Calculated properties

Mg4Rh2Ag3 (10-10) surface (P-3m1), t_film = 11.5 Å | r2SCAN | work function Φ: 4.0 eV
Hf2Pt3Pd (P4mm), (110) surface, 9.7 Å film | r2SCAN | surface energy σ: 1.6 J/m^2
La6PtSe3S2 (P-1), neutral Pt-on-La antisite (next to 2 Pt, 1 S and 3 Se), 36-atom cell | PBEsol | density of states N(E) averaged over approximately E_F ± 0.4 eV: 0.542 states/eV per atom
BaSrCa4P2Sb2 (I4mm) | HSE06 | calculated bandgap energy: 2.3 eV
BaSe2O5 (C2/c), neutral O vacancy (V_{O}) (site 1 of 3), relative to the pure elements, supercell of 32 atoms | HSE06+D3(BJ) (remark: doubtful: it includes the strain energy of another functional's geometry) | formation enthalpy: 2.3 eV
CaAgBi (Cmc21), Mg substituting for Ag, 1 in 8 | r2SCAN | substitutional energy: 0.4 eV
AgBiSF2 (Cmcm) | PET-MAD-S 1.6 (machine-learned potential) | heat of formation: -1.5 eV/atom
Cd2Zn4S3Se3 (Pm), substitutional I on the Se site (I_{Se}) (site 2 of 3), 1 out of 6 | r²SCAN+D3(BJ) | substitutional energy: 1.8 eV